- O9 Sr4 Ta2 (P-3c1, No. 165), compare: structure: RPBE against the same structure relaxed again E − E_ref (RPBE, ref: lower-energy structure in the trial report) 14 meV atom⁻¹